Simulation summary

W replacing Ca in cubic CaF$_2$ was studied in r²SCAN (remark: the spin is unsure), where its unpaired electron number in the q = +4 state equals 0.0, its unpaired electron number in the q = +3 state equals 1, its unpaired electron number in the q = +2 state equals 2, its unpaired electron number in the q = +1 state equals 3, its unpaired electron number in the q = 0 state equals 0.0 and its local magnetic moment on the W atom in charge state +3, within its PAW sphere equals 0.90 μB.

W in an interstitial position in alpha-AlF$_3$ was studied in r2SCAN with HSE06 band edges (remark: a lower state may be missing; an unsure finite-size correction; such peaks were too low in GaN), where its peak emission energy E$_{em}$ for electron capture at charge +3 (if radiative) equals 3.41 eV.

polar orthorhombic (Pca21) HfO2 with La on 6.25% of the cation sites, compensating vacancies on 1.56% of the O sites and uncompensated vacancies on 3.12% of the O sites (stress-free, one quasi-random Hf30La2O61 cell) was studied in r2SCAN+rVV10 (remark: not checked against measurements), where its B$_H$ equals 204 GPa and its polycrystalline shear modulus in the Hill approximation equals 105 GPa.

Fe in an interstitial position in diamond-cubic Ge was studied in DD-RSH-CAM (remark: an unsure finite-size correction; a lower state may be missing; a charge may not be stable; this method missed its lab check on levels), where its emission linewidth at 300 K for electron capture by the +2 charge state equals 0.13 eV.